DFT results

| formula | case | functional | result |
|---|---|---|---|
| aqueous [Zn(C3H2O4)(H2O)4] | octahedral, singlet, ligand bound by 2 carboxyl O; ligand, in any protonation state: malonate | B3LYP-D4/C-PCM with 12 explicit outer waters | average distance from zinc to the coordinated carboxyl oxygen 2.073 Å; mean Zn–O(water) bond distance 2.151 Å; number of hydrogen bonds accepted from the solute by outer-shell water molecules 8; number of H-bonds accepted from outer-shell waters 6 |
| [Zn(C4H5O6)(H2O)4]+ in water | octahedral, singlet, ligand bound by 1 alcohol OH and 1 carboxyl O, protonated at alcohol O, carboxyl O and coordinated alcohol O; ligand, in any protonation state: L-tartrate | B3LYP-D4/C-PCM with 12 explicit outer waters | average distance from zinc to the coordinated carboxyl oxygen 2.089 Å; mean bond length from Zn to the ligand's alcohol OH 2.126 Å; mean Zn–O(water) bond distance 2.139 Å; number of hydrogen bonds accepted from the solute by outer-shell water molecules 8; number of H-bonds accepted from outer-shell waters 6 |
| aqueous-phase [Zn(C4H4O6)(H2O)5] | octahedral, singlet, ligand bound by 1 carboxyl O, protonated at alcohol O ×2; ligand, in any protonation state: L-tartrate | B3LYP-D4/C-PCM with 12 explicit outer waters | average distance from zinc to the coordinated carboxyl oxygen 2.147 Å; mean Zn–O(water) bond distance 2.132 Å; number of hydrogen bonds accepted from the solute by outer-shell water molecules 7; number of H-bonds accepted from outer-shell waters 7 |
| aqueous [Zn(C2O4)(OH)(H2O)2]⁻ ion | trigonal bipyramidal, singlet, ligand bound by 2 carboxyl O; ligand, in any protonation state: oxalate | B3LYP-D4/C-PCM with 12 explicit outer waters | average distance from zinc to the coordinated carboxyl oxygen 2.100 Å; d_avg(Zn–OH) 1.951 Å; mean Zn–O(water) bond distance 2.103 Å; number of hydrogen bonds accepted from the solute by outer-shell water molecules 5; number of H-bonds accepted from outer-shell waters 7 |